Relaxed structures from a DFT study of interstitial H in amorphous In-Ga-Mg oxide (In:Ga:Mg = 1:1:1)

They can include metastable forms and reference structures, such as a clean host or a free molecule. Learned potentials proposed many of the starting structures, and made any amorphous part.

A periodic cell (Ga22HIn22Mg22O88, charge +1), relaxed in HSE06:
155
Lattice="12.5103 0 0 0 12.5103 0 0 0 12.5103" pbc="T T T"
O 7.007 7.184 0.11
O 2.59 12.182 0.143
O 12.241 4.904 0.336
O 10.12 2.832 0.422
O 2.279 2.976 0.399
Ga 11.961 3.066 0.369
O 10.222 8.636 0.535
Ga 9.107 10.203 0.528
Mg 6.788 2.15 0.63
O 7.23 4.241 0.695
O 5.756 0.349 0.797
H 10.71 5.583 0.836
Mg 9.31 1.039 1.006
In 2.923 8.105 1.099
O 9.896 11.721 1.144
O 9.843 5.925 1.167
O 0.552 8.004 1.23
O 4.984 8.69 1.22
In 5.855 10.764 1.205
O 5.059 2.892 1.376
O 7.636 9.829 1.608
O 0.042 2.115 1.877
In 9.053 4.027 1.905
Mg 0.473 6.06 1.923
Mg 6.758 7.971 1.915
O 2.51 6.345 1.995
Mg 1.766 11.929 2.049
O 8.078 2.072 2.132
O 2.479 9.846 2.132
Mg 1.826 2.801 2.298
In 5.949 4.737 2.257
O 0.122 11.031 2.316
In 4.654 1.058 2.372
Mg 10.256 7.859 2.476
Ga 10.93 11.342 2.618
O 2.699 1.137 2.898
Mg 0.649 9.232 2.863
O 4.881 11.406 2.965
O 5.917 6.667 3.127
O 8.412 7.774 3.18
O 11.763 6.913 3.337
O 10.506 3.483 3.394
O 10.385 9.732 3.437
Ga 11.59 1.997 3.451
O 1.478 4.373 3.478
O 7.695 4.563 3.458
O 10.639 0.405 3.586
O 4.361 4.418 3.554
Ga 2.908 5.556 3.567
Ga 3.499 10.306 3.565
Ga 7.557 1.75 3.832
O 7.73 12.389 3.796
O 5.705 1.917 4.031
Ga 7.823 6.292 4.12
Mg 8.371 9.552 4.205
O 2.18 11.46 4.238
Mg 6.147 11.613 4.515
O 3.946 9.051 4.741
Ga 4.825 3.299 4.911
O 0.866 9.135 4.885
O 0.085 2.039 5.013
Ga 11.277 6.455 5.03
In 2.904 0.676 5.13
O 3.12 6.487 5.116
In 5.133 7.321 5.052
O 9.436 5.918 5.153
O 6.66 9.915 5.239
In 9.261 12.488 5.179
O 8.615 2.198 5.252
Mg 11.229 9.561 5.282
In 9.903 3.883 5.357
O 3.161 2.655 5.483
In 1.122 3.796 5.473
O 6.972 6.761 5.661
O 4.636 12.098 5.658
O 11.883 4.884 5.8
Ga 1.243 10.831 5.766
O 9.356 10.466 5.874
O 11.143 7.858 6.201
In 2.331 8.158 6.168
O 12.012 11.091 6.27
Mg 4.66 9.998 6.386
O 5.376 3.938 6.481
O 1.585 0.165 6.705
O 7.363 0.198 6.719
Mg 12.236 0.995 6.667
O 10.288 0.596 6.859
Mg 8.559 6.791 6.856
O 2.615 10.191 6.901
Mg 7.572 10.388 7.001
O 4.588 8.028 7.056
Ga 5.587 0.168 7.186
O 2.125 4.266 7.231
Mg 3.724 3.137 7.441
O 9.719 3.569 7.394
In 8.641 1.753 7.626
In 10.451 11.162 7.719
O 7.937 8.488 7.765
O 1.259 7.39 7.86
O 5.633 10.892 7.852
O 4.352 1.263 7.968
Ga 6.342 4.203 8.039
O 9.936 6.208 8.139
O 7.266 5.771 8.22
In 11.583 7.419 8.203
O 12.125 2.329 8.288
Ga 1.583 5.573 8.297
In 6.11 7.624 8.381
In 2.434 11.778 8.414
Ga 11.162 3.943 8.476
O 6.985 2.588 8.575
O 8.602 11.065 8.688
O 12.39 5.317 8.902
O 10.975 9.338 8.962
O 4.703 4.007 9.058
O 11.539 11.964 9.39
Mg 5.362 1.912 9.541
Ga 8.857 5.707 9.534
O 1.456 9.966 9.511
O 9.507 1.422 9.6
In 8.687 9.153 9.647
Ga 12.16 1.18 9.715
Ga 5.532 10.86 9.722
O 1.451 0.555 9.781
O 2.494 5.998 9.841
O 6.368 9.191 9.888
Mg 1.76 7.899 10.011
Ga 12.211 10.352 9.964
O 3.736 11.436 9.974
O 6.208 0.072 10.116
O 10.469 4.371 10.205
Ga 4.163 5.386 10.164
O 5.389 6.756 10.214
In 8.297 12.389 10.382
O 9.022 7.292 10.508
O 7.853 4.575 10.581
O 12.42 7.454 10.84
Mg 12.034 5.502 10.918
In 9.089 2.96 10.974
O 4.155 1.888 11.188
O 8.684 10.518 11.307
O 12.443 2.03 11.388
In 2.366 10.533 11.391
Mg 4.731 0.012 11.619
In 1.981 1.389 11.575
In 5.454 8.387 11.634
O 3.002 8.527 11.554
Mg 6.583 5.44 11.751
O 0.079 10.212 11.758
O 5.197 10.557 11.779
O 8.114 1.333 11.949
O 4.624 4.882 11.885
Ga 12.052 8.543 12.322
Ga 4.007 3.284 12.434
Mg 8.942 7.163 12.397

A periodic cell (Ga22HIn22Mg22O88, charge +1), relaxed in r2SCAN:
155
Lattice="12.5103 0 0 0 12.5103 0 0 0 12.5103" pbc="T T T"
O 7.035 7.252 0.091
O 2.568 12.246 0.118
O 12.407 4.842 0.308
O 2.254 2.925 0.398
O 10.12 2.898 0.387
Ga 11.975 3.073 0.373
O 10.21 8.67 0.501
Mg 6.787 2.197 0.612
Ga 9.103 10.211 0.571
O 5.768 0.355 0.777
O 7.208 4.285 0.767
Mg 9.341 1.105 0.946
In 2.904 8.028 1.123
O 9.875 11.77 1.126
O 0.471 7.937 1.203
In 5.831 10.756 1.198
O 9.744 6.09 1.34
O 4.973 8.659 1.255
O 5.034 2.906 1.372
O 7.623 9.856 1.665
In 9.139 4.199 1.834
O 12.504 2.098 1.892
Mg 0.34 6.019 1.924
Mg 6.788 7.968 1.923
Mg 1.702 11.987 2.015
O 8.096 2.087 2.09
O 2.455 6.29 2.053
O 2.415 9.814 2.074
In 4.563 1.051 2.293
Mg 1.769 2.824 2.305
O 0.093 11.046 2.277
In 5.97 4.702 2.352
Mg 10.207 7.684 2.486
Ga 10.909 11.377 2.605
Mg 0.561 9.221 2.81
O 2.633 1.155 2.903
O 4.798 11.397 2.935
O 5.962 6.663 3.18
O 8.378 7.862 3.27
O 10.507 3.54 3.427
O 10.364 9.761 3.4
Ga 11.565 2.038 3.492
O 11.78 6.855 3.495
Ga 3.417 10.279 3.521
O 10.621 0.433 3.602
O 1.461 4.34 3.58
O 4.38 4.402 3.637
O 7.77 4.573 3.593
Ga 2.891 5.527 3.634
Ga 7.494 1.528 3.677
O 7.706 12.174 3.748
O 5.669 1.805 3.973
Mg 8.309 9.693 4.084
Ga 7.795 6.38 4.165
O 2.127 11.45 4.212
Mg 6.042 11.555 4.497
O 3.872 9.061 4.744
O 0.799 9.127 4.85
Ga 4.894 3.216 4.932
O 0.135 2.038 5.005
In 2.858 0.679 5.099
O 8.462 2.013 5.147
In 9.335 3.875 5.112
In 5.163 7.409 5.09
O 9.452 5.953 5.204
Ga 11.297 6.393 5.199
O 3.133 6.482 5.17
Mg 11.158 9.535 5.241
In 9.25 12.461 5.171
O 6.573 9.861 5.251
O 3.226 2.63 5.537
In 1.126 3.787 5.579
Ga 1.187 10.833 5.745
O 4.581 12.075 5.684
O 6.971 6.742 5.763
O 9.3 10.46 5.877
In 2.254 8.154 6.114
O 11.953 11.049 6.245
O 11.98 4.96 6.257
O 11.041 7.894 6.278
Mg 4.574 10.011 6.424
O 5.589 3.774 6.492
O 1.533 0.157 6.672
O 7.355 0.17 6.748
Mg 12.222 1.059 6.672
O 10.289 0.611 6.856
Mg 8.673 6.826 6.875
O 2.53 10.161 6.91
Mg 7.545 10.373 6.998
O 4.597 8.048 7.099
Ga 5.569 0.155 7.185
O 9.479 3.607 7.184
O 2.277 4.298 7.24
Mg 3.844 3.127 7.453
In 8.66 1.713 7.635
In 10.435 11.16 7.716
O 8.014 8.488 7.815
O 1.158 7.358 7.88
O 5.616 10.881 7.859
O 4.423 1.292 8.009
Ga 11.026 4.243 8.022
Ga 6.507 4.171 8.069
O 10.188 6.095 8.134
O 12.028 2.523 8.171
O 7.443 5.752 8.24
Ga 1.728 5.622 8.278
In 11.57 7.633 8.295
In 6.17 7.607 8.369
In 2.324 11.813 8.434
O 8.582 11.111 8.712
O 7.141 2.586 8.767
O 4.834 4.022 9.041
H 0.427 3.84 9.069
O 10.934 9.45 9.068
O 0.295 4.812 9.183
O 11.582 12.014 9.321
O 1.456 9.997 9.548
O 1.348 0.767 9.616
Ga 11.888 1.339 9.64
O 9.735 1.422 9.635
Mg 5.423 1.92 9.586
Ga 8.945 5.703 9.578
O 2.697 6.166 9.725
In 8.648 9.204 9.73
Ga 5.489 10.884 9.719
O 6.348 9.224 9.906
O 10.446 4.431 10.012
Mg 1.781 7.934 10.006
Ga 12.229 10.463 10.03
O 3.695 11.509 9.957
Ga 4.274 5.399 10.136
O 6.202 0.063 10.16
O 5.539 6.729 10.224
In 8.308 12.425 10.396
O 9.146 7.316 10.48
O 7.901 4.653 10.698
O 12.389 7.406 10.718
In 9.142 3.013 10.921
Mg 12.005 5.421 10.978
O 4.152 1.929 11.168
O 12.359 2.067 11.343
O 8.599 10.56 11.367
In 1.915 1.422 11.462
In 2.462 10.508 11.456
Mg 4.685 0.052 11.621
In 5.437 8.378 11.644
O 3.008 8.469 11.568
Mg 6.582 5.484 11.813
O 0.095 10.182 11.797
O 5.028 10.554 11.801
O 8.113 1.405 11.888
O 4.606 4.911 11.89
Ga 11.998 8.501 12.276
Ga 3.968 3.308 12.431
Mg 8.993 7.116 12.407

A periodic cell (Ga22HIn22Mg22O88, charge +1), relaxed in HSE06:
155
Lattice="12.5103 0 0 0 12.5103 0 0 0 12.5103" pbc="T T T"
O 7.018 7.242 0.087
O 2.549 12.226 0.099
O 12.402 4.837 0.301
O 2.262 2.902 0.4
O 10.116 2.898 0.379
Ga 11.972 3.069 0.375
O 10.202 8.671 0.504
Mg 6.785 2.195 0.615
Ga 9.104 10.219 0.563
O 5.749 0.349 0.779
O 7.2 4.28 0.777
Mg 9.329 1.104 0.935
In 2.897 8.04 1.129
O 9.869 11.773 1.146
O 0.461 7.954 1.225
O 4.962 8.653 1.235
In 5.808 10.753 1.186
O 9.722 6.086 1.333
O 5.032 2.904 1.368
O 7.598 9.853 1.601
In 9.137 4.198 1.827
O 12.495 2.117 1.907
Mg 0.337 6.034 1.906
Mg 6.786 7.975 1.914
Mg 1.714 11.972 2.006
O 8.093 2.08 2.085
O 2.447 6.307 2.054
O 2.422 9.813 2.096
In 4.57 1.056 2.298
Mg 1.771 2.805 2.309
O 0.095 11.064 2.296
In 5.979 4.705 2.358
Mg 10.206 7.674 2.475
Ga 10.908 11.384 2.62
Mg 0.566 9.242 2.814
O 2.645 1.135 2.9
O 4.802 11.387 2.929
O 5.97 6.668 3.175
O 8.382 7.872 3.267
O 10.481 3.527 3.427
O 10.374 9.767 3.414
Ga 11.554 2.039 3.503
O 11.761 6.82 3.48
Ga 3.423 10.283 3.538
O 10.628 0.426 3.634
O 1.492 4.325 3.589
O 4.394 4.422 3.637
O 7.774 4.585 3.58
Ga 2.896 5.532 3.624
Ga 7.491 1.531 3.675
O 7.702 12.188 3.767
O 5.67 1.83 3.957
Mg 8.344 9.664 4.15
Ga 7.795 6.388 4.155
O 2.142 11.451 4.234
Mg 6.053 11.52 4.481
O 0.82 9.126 4.85
O 3.904 9.07 4.753
Ga 4.886 3.222 4.927
O 0.115 2.065 5.02
In 2.879 0.668 5.117
O 8.454 2.02 5.141
In 9.317 3.873 5.104
O 3.14 6.508 5.148
In 5.164 7.398 5.094
O 9.438 5.941 5.209
Ga 11.28 6.377 5.182
Mg 11.173 9.54 5.243
In 9.234 12.473 5.189
O 6.608 9.863 5.265
O 3.231 2.616 5.531
In 1.117 3.797 5.573
O 6.971 6.745 5.749
O 4.612 12.08 5.674
Ga 1.195 10.829 5.753
O 9.316 10.475 5.887
In 2.268 8.161 6.109
O 11.037 7.888 6.24
O 11.983 4.969 6.256
O 11.972 11.01 6.284
Mg 4.594 10.007 6.433
O 5.577 3.799 6.481
O 1.535 0.152 6.677
Mg 12.226 1.086 6.681
O 7.387 0.19 6.779
O 10.299 0.612 6.858
Mg 8.649 6.81 6.881
O 2.54 10.157 6.913
Mg 7.56 10.376 7.011
O 4.62 8.046 7.098
Ga 5.594 0.161 7.175
O 9.495 3.601 7.167
O 2.269 4.301 7.225
Mg 3.844 3.135 7.443
In 8.677 1.726 7.653
In 10.445 11.173 7.721
O 8.009 8.481 7.826
O 1.148 7.349 7.857
O 5.634 10.889 7.854
O 4.456 1.309 7.986
Ga 11.018 4.25 8.026
Ga 6.488 4.176 8.061
O 10.185 6.11 8.139
O 12.026 2.522 8.197
O 7.431 5.753 8.249
In 11.569 7.642 8.231
Ga 1.716 5.618 8.273
In 6.17 7.619 8.383
In 2.298 11.792 8.44
O 8.601 11.102 8.715
O 7.139 2.602 8.755
O 4.821 4.037 9.031
O 10.95 9.435 9.047
H 0.404 3.838 9.059
O 0.287 4.809 9.178
O 11.575 12.009 9.339
O 1.351 0.751 9.628
O 9.711 1.421 9.64
Mg 5.426 1.919 9.574
Ga 8.94 5.713 9.584
O 1.449 9.998 9.552
Ga 11.909 1.328 9.653
O 2.682 6.165 9.716
In 8.657 9.205 9.726
Ga 5.49 10.886 9.71
O 6.351 9.233 9.915
O 3.695 11.498 9.932
O 10.435 4.433 10.003
Mg 1.756 7.918 10.042
Ga 12.219 10.449 10.032
Ga 4.262 5.407 10.132
O 6.208 0.056 10.16
O 5.511 6.748 10.22
In 8.307 12.422 10.394
O 9.123 7.324 10.486
O 7.912 4.658 10.711
O 12.39 7.398 10.757
In 9.136 3.015 10.921
Mg 11.997 5.425 10.975
O 4.148 1.92 11.159
O 8.646 10.572 11.348
O 12.366 2.048 11.356
In 2.472 10.505 11.434
In 1.918 1.408 11.469
Mg 4.693 0.052 11.612
In 5.444 8.378 11.645
O 2.983 8.476 11.584
Mg 6.579 5.472 11.819
O 0.086 10.171 11.79
O 5.012 10.552 11.795
O 8.107 1.408 11.882
O 4.604 4.892 11.871
Ga 11.994 8.5 12.29
Ga 3.971 3.295 12.425
Mg 8.976 7.121 12.409

A periodic cell (Ga22HIn22Mg22O88, charge -1), relaxed in r2SCAN:
155
Lattice="12.5103 0 0 0 12.5103 0 0 0 12.5103" pbc="T T T"
O 6.988 7.213 0.121
O 12.417 4.838 0.243
O 2.727 12.259 0.18
Ga 11.98 3.072 0.346
O 2.287 2.945 0.4
O 10.137 2.853 0.424
O 10.167 8.665 0.625
Ga 9.05 10.186 0.573
Mg 6.808 2.177 0.65
O 7.21 4.25 0.678
O 5.8 0.352 0.803
Mg 9.339 1.07 1.048
O 0.493 7.998 1.138
In 2.845 8.068 1.054
O 9.884 11.722 1.118
In 5.83 10.751 1.191
O 4.94 8.682 1.25
O 5.053 2.882 1.371
O 9.731 6.056 1.367
O 7.599 9.857 1.728
Mg 0.31 6.077 1.792
O 0.031 2.076 1.857
In 9.116 4.169 1.877
Mg 6.735 7.968 1.948
O 2.403 6.325 1.987
Mg 1.736 11.891 2.018
O 8.112 2.14 2.135
O 2.42 9.816 2.104
In 4.616 1.042 2.342
Mg 1.804 2.789 2.287
In 5.946 4.724 2.258
O 0.091 11.013 2.404
Mg 10.154 7.716 2.463
Ga 10.886 11.332 2.623
Mg 0.544 9.139 2.84
O 2.672 1.139 2.922
O 4.843 11.393 2.953
O 5.881 6.648 3.141
O 8.335 7.808 3.273
Ga 11.587 1.999 3.439
O 10.539 3.509 3.401
O 11.811 7.002 3.355
O 10.316 9.747 3.448
O 10.58 0.436 3.546
O 1.452 4.312 3.5
O 4.318 4.409 3.533
O 7.668 4.529 3.505
Ga 2.84 5.534 3.544
Ga 3.475 10.249 3.521
Ga 7.559 1.801 3.815
O 7.707 12.422 3.783
O 5.693 1.916 4.019
Ga 7.808 6.272 4.141
Mg 8.324 9.595 4.17
O 2.198 11.438 4.216
Mg 6.121 11.63 4.484
O 3.936 9.013 4.721
Ga 4.82 3.305 4.898
O 0.835 9.114 4.865
O 0.078 2.014 5.01
Ga 11.302 6.471 5.026
In 2.901 0.667 5.13
O 9.453 5.926 5.139
O 3.079 6.436 5.119
In 5.107 7.256 5.068
In 9.238 12.5 5.186
O 8.606 2.199 5.267
Mg 11.176 9.567 5.269
O 6.631 9.95 5.26
In 9.903 3.885 5.353
O 3.168 2.655 5.502
In 1.125 3.772 5.498
O 6.966 6.739 5.7
Ga 1.224 10.817 5.706
O 4.635 12.094 5.657
O 11.897 4.901 5.829
O 9.33 10.478 5.893
In 2.304 8.14 6.136
O 11.107 7.862 6.2
O 11.994 11.14 6.18
Mg 4.671 9.992 6.358
O 5.396 3.974 6.46
O 1.577 0.147 6.697
O 7.384 0.19 6.745
Mg 12.236 0.966 6.653
O 10.293 0.593 6.873
Mg 8.604 6.826 6.853
O 2.591 10.161 6.864
Mg 7.578 10.408 7.028
O 4.585 8.015 7.056
Ga 5.59 0.171 7.176
O 2.137 4.246 7.258
Mg 3.752 3.143 7.442
O 9.708 3.582 7.398
In 8.667 1.745 7.658
In 10.485 11.147 7.728
O 1.267 7.377 7.838
O 7.962 8.507 7.799
O 5.644 10.891 7.839
O 4.435 1.333 7.94
Ga 6.374 4.215 8.028
O 9.962 6.191 8.142
O 7.307 5.777 8.215
In 11.601 7.436 8.219
O 12.105 2.345 8.265
Ga 1.593 5.571 8.3
In 6.132 7.63 8.384
In 2.248 11.644 8.44
Ga 11.164 3.98 8.464
O 7.029 2.613 8.607
O 8.621 11.082 8.743
O 10.963 9.348 8.809
O 12.409 5.319 8.925
O 4.732 4.018 9.049
O 11.59 11.942 9.402
Mg 5.391 1.93 9.543
Ga 8.874 5.707 9.547
O 1.363 9.938 9.519
O 9.554 1.408 9.633
O 1.462 0.64 9.713
Ga 12.131 1.188 9.7
In 8.766 9.167 9.696
Ga 5.496 10.872 9.702
O 2.522 6.023 9.822
O 6.303 9.202 9.896
O 3.701 11.443 9.907
Mg 1.748 7.924 9.995
O 6.184 0.071 10.139
O 10.465 4.39 10.201
Ga 4.179 5.392 10.158
O 5.459 6.71 10.213
Ga 12.125 10.322 10.173
In 8.284 12.384 10.43
O 9.036 7.282 10.546
O 7.85 4.581 10.59
O 12.417 7.509 10.796
In 9.106 2.972 10.994
Mg 12.018 5.55 10.95
H 10.885 9.734 11.137
O 4.181 1.921 11.165
O 12.417 1.969 11.396
In 2.523 10.506 11.438
O 8.416 10.495 11.402
O 3.092 8.431 11.499
Mg 4.721 0.055 11.645
In 1.977 1.372 11.554
In 5.418 8.367 11.64
Mg 6.578 5.469 11.746
O 5.031 10.568 11.798
O 4.601 4.909 11.901
O 0.485 10.299 11.936
O 8.123 1.343 11.971
Ga 11.99 8.698 12.263
Ga 4.002 3.294 12.427
Mg 8.966 7.115 12.464

A periodic cell (Ga22HIn22Mg22O88, charge -1), relaxed in HSE06:
155
Lattice="12.5103 0 0 0 12.5103 0 0 0 12.5103" pbc="T T T"
O 6.972 7.214 0.11
O 12.412 4.834 0.237
O 2.714 12.237 0.17
Ga 11.979 3.067 0.344
O 2.301 2.93 0.409
O 10.135 2.853 0.411
O 10.171 8.676 0.615
Ga 9.054 10.199 0.558
Mg 6.807 2.179 0.662
O 7.2 4.249 0.685
O 5.788 0.35 0.818
Mg 9.325 1.075 1.029
In 2.846 8.079 1.071
O 9.876 11.731 1.133
O 0.502 8.018 1.157
O 4.934 8.679 1.241
In 5.814 10.748 1.192
O 5.053 2.884 1.381
O 9.702 6.057 1.353
O 7.586 9.854 1.672
Mg 0.316 6.096 1.77
O 0.024 2.093 1.87
In 9.117 4.17 1.87
Mg 6.739 7.974 1.936
O 2.403 6.334 1.989
Mg 1.75 11.883 2.018
O 8.116 2.139 2.138
O 2.434 9.819 2.125
Mg 1.807 2.771 2.292
In 5.959 4.727 2.268
In 4.632 1.049 2.361
Mg 10.15 7.714 2.444
O 0.095 11.031 2.397
Ga 10.889 11.342 2.629
Mg 0.555 9.168 2.84
O 2.689 1.124 2.922
O 4.854 11.39 2.957
O 5.895 6.655 3.135
O 11.79 6.978 3.328
O 8.342 7.822 3.273
Ga 11.577 1.999 3.447
O 10.517 3.495 3.405
O 1.489 4.292 3.512
O 4.34 4.431 3.543
O 7.679 4.546 3.488
Ga 2.85 5.535 3.538
O 10.327 9.758 3.456
Ga 3.482 10.262 3.539
O 10.595 0.425 3.579
Ga 7.57 1.807 3.821
O 7.71 12.436 3.808
O 5.704 1.938 4.015
Ga 7.812 6.283 4.132
Mg 8.353 9.576 4.219
O 2.205 11.444 4.233
Mg 6.135 11.614 4.484
O 3.958 9.026 4.728
Ga 4.813 3.308 4.899
O 0.852 9.115 4.861
O 0.067 2.023 5.02
Ga 11.286 6.464 4.996
In 2.911 0.658 5.149
O 9.442 5.92 5.145
O 3.093 6.464 5.096
In 5.114 7.265 5.062
In 9.236 12.503 5.201
O 8.609 2.212 5.273
Mg 11.185 9.575 5.269
O 6.655 9.952 5.271
In 9.908 3.89 5.357
O 3.17 2.641 5.497
In 1.116 3.77 5.49
O 6.964 6.744 5.684
Ga 1.228 10.811 5.711
O 4.651 12.101 5.651
O 11.897 4.903 5.788
O 9.341 10.486 5.901
In 2.313 8.141 6.131
O 11.114 7.859 6.161
O 12.003 11.129 6.196
Mg 4.686 9.986 6.366
O 5.377 3.985 6.457
O 1.582 0.135 6.709
Mg 12.235 0.96 6.654
O 7.393 0.206 6.761
O 10.291 0.591 6.878
Mg 8.569 6.818 6.861
O 2.592 10.151 6.866
Mg 7.586 10.41 7.04
O 4.6 8.015 7.053
Ga 5.6 0.174 7.173
O 2.12 4.245 7.245
Mg 3.743 3.146 7.435
O 9.743 3.57 7.395
In 8.661 1.76 7.655
In 10.491 11.154 7.731
O 1.247 7.361 7.804
O 7.946 8.507 7.812
O 5.649 10.9 7.838
O 4.446 1.341 7.928
Ga 6.346 4.225 8.024
O 9.937 6.222 8.145
O 7.281 5.783 8.223
In 11.589 7.433 8.159
O 12.118 2.318 8.292
Ga 1.576 5.568 8.293
In 6.122 7.643 8.401
In 2.24 11.616 8.443
Ga 11.173 3.939 8.494
O 7.016 2.632 8.593
O 8.636 11.074 8.741
O 10.971 9.336 8.784
O 12.392 5.315 8.915
O 4.71 4.027 9.044
O 11.608 11.937 9.4
Mg 5.385 1.93 9.535
Ga 8.864 5.723 9.547
O 1.357 9.921 9.518
O 9.487 1.413 9.627
O 1.5 0.615 9.735
Ga 12.194 1.161 9.714
In 8.788 9.168 9.687
Ga 5.487 10.868 9.7
O 2.509 6.025 9.807
O 6.282 9.204 9.903
O 3.692 11.406 9.896
Mg 1.729 7.912 10.026
O 6.175 0.065 10.137
O 10.463 4.376 10.203
Ga 4.164 5.396 10.156
O 5.427 6.724 10.213
Ga 12.118 10.304 10.163
In 8.265 12.385 10.421
O 9.024 7.294 10.546
O 7.86 4.595 10.599
O 12.42 7.498 10.834
Mg 12.003 5.551 10.948
In 9.088 2.972 10.99
H 10.87 9.726 11.115
O 4.185 1.913 11.171
O 12.444 1.952 11.407
In 2.51 10.501 11.428
O 8.448 10.509 11.379
O 3.077 8.44 11.522
In 1.996 1.363 11.572
In 5.41 8.371 11.642
Mg 4.731 0.051 11.652
Mg 6.572 5.464 11.751
O 5.033 10.571 11.805
O 4.597 4.894 11.885
O 0.477 10.287 11.921
O 8.108 1.349 11.968
Ga 11.997 8.694 12.275
Ga 4.012 3.285 12.433
Mg 8.948 7.125 12.458

A periodic cell (Ga22HIn22Mg22O88, charge -1), relaxed in r2SCAN:
155
Lattice="12.5103 0 0 0 12.5103 0 0 0 12.5103" pbc="T T T"
O 7.045 7.248 0.11
O 12.426 4.802 0.159
Ga 11.995 3.034 0.339
Ga 12.162 9.667 0.254
O 2.311 2.948 0.39
O 10.147 2.874 0.379
O 3.167 12.486 0.432
Ga 8.913 10.24 0.632
Mg 6.831 2.177 0.705
O 7.239 4.269 0.703
O 10.071 8.814 0.724
O 5.96 0.316 0.879
O 0.514 8.12 0.928
Mg 9.337 1.114 0.989
In 2.816 8.051 0.998
O 4.906 8.65 1.198
In 5.715 10.732 1.24
O 9.806 11.767 1.168
O 5.064 2.863 1.342
O 9.871 6.094 1.37
Mg 0.127 6.194 1.584
Mg 1.607 11.558 1.68
O 0.029 2.028 1.844
O 7.493 9.89 1.808
In 9.153 4.202 1.854
Mg 6.7 7.953 1.933
O 2.232 6.396 2.017
O 12.338 10.567 2.034
O 8.173 2.151 2.148
In 4.443 0.974 2.156
O 2.369 9.714 2.184
Mg 1.796 2.787 2.273
In 5.951 4.681 2.285
Mg 10.098 7.817 2.481
Ga 10.778 11.265 2.653
Mg 0.555 8.847 2.941
O 2.654 1.237 3.045
O 4.742 11.392 2.975
O 5.843 6.632 3.118
O 8.279 7.819 3.245
O 11.83 7.151 3.31
O 10.57 3.472 3.355
Ga 11.623 1.966 3.451
O 1.451 4.269 3.496
O 4.29 4.391 3.509
O 7.71 4.556 3.487
Ga 2.796 5.518 3.495
O 10.179 9.775 3.552
Ga 3.373 10.284 3.587
O 10.77 0.309 3.659
Ga 7.558 1.742 3.793
O 7.758 12.361 3.786
O 5.691 1.844 3.952
Ga 7.806 6.287 4.133
Mg 8.185 9.655 4.082
O 2.01 11.424 4.192
Mg 6.068 11.717 4.465
O 3.893 9.018 4.739
Ga 4.798 3.219 4.837
O 0.808 9.07 4.913
Ga 11.327 6.523 4.99
In 5.081 7.234 5.04
In 2.815 0.652 5.098
O 0.059 2.025 5.052
O 9.481 5.954 5.086
O 3.064 6.425 5.072
O 8.649 2.171 5.219
O 6.577 10.003 5.235
In 9.258 12.469 5.214
In 9.93 3.897 5.29
Mg 11.051 9.582 5.351
O 3.173 2.622 5.529
In 1.154 3.768 5.483
O 11.93 4.941 5.721
O 6.963 6.768 5.684
O 4.55 12.071 5.656
Ga 1.18 10.773 5.758
O 9.309 10.483 5.988
In 2.311 8.104 6.134
O 11.074 7.86 6.227
Mg 4.672 9.99 6.336
O 11.968 11.055 6.303
O 5.428 3.942 6.378
O 1.54 0.099 6.717
O 7.344 0.218 6.699
Mg 12.22 0.945 6.671
Mg 8.632 6.851 6.825
O 10.288 0.562 6.91
O 2.548 10.114 6.914
O 4.571 7.993 7.042
Mg 7.561 10.414 7.006
Ga 5.552 0.17 7.141
O 2.192 4.264 7.208
O 9.773 3.54 7.323
Mg 3.782 3.141 7.406
In 8.649 1.746 7.613
O 1.266 7.357 7.834
O 7.949 8.507 7.786
O 5.672 10.885 7.795
In 10.471 11.145 7.836
O 4.468 1.357 7.938
Ga 6.38 4.223 7.948
O 9.959 6.2 8.132
O 7.325 5.773 8.177
In 11.595 7.424 8.238
O 12.141 2.217 8.301
Ga 1.614 5.545 8.273
In 6.135 7.61 8.343
Ga 11.194 3.834 8.436
In 2.167 11.579 8.469
O 7.065 2.659 8.595
O 12.449 5.145 8.834
O 8.575 11.075 8.758
O 4.757 4.041 8.995
O 10.902 9.323 9.007
Mg 5.426 1.962 9.518
Ga 8.883 5.718 9.529
O 11.605 11.882 9.526
O 9.51 1.401 9.596
Ga 5.542 10.889 9.642
In 8.688 9.152 9.709
O 1.323 9.903 9.717
O 1.553 0.599 9.782
Ga 12.236 1.107 9.763
O 2.554 6.004 9.788
O 3.744 11.381 9.785
Mg 1.841 7.915 9.903
O 6.319 9.211 9.888
O 6.207 0.073 10.124
O 10.474 4.308 10.134
Ga 4.22 5.388 10.132
O 5.495 6.714 10.187
O 12.45 7.248 10.405
Ga 12.051 10.236 10.351
In 8.296 12.394 10.427
O 7.876 4.617 10.6
O 9.083 7.284 10.553
Mg 12.07 5.317 10.819
In 9.077 2.968 10.95
H 11.997 7.876 10.988
O 4.269 1.946 11.151
O 12.485 1.906 11.439
O 3.144 8.386 11.444
In 2.778 10.506 11.403
O 8.441 10.518 11.407
In 5.45 8.347 11.617
Mg 4.911 0.136 11.7
In 2.045 1.253 11.671
Mg 6.619 5.486 11.769
O 5.013 10.587 11.79
O 4.625 4.934 11.888
O 8.102 1.375 11.951
Ga 4.024 3.308 12.398
O 1.071 11.032 12.357
Mg 9.057 7.193 12.482
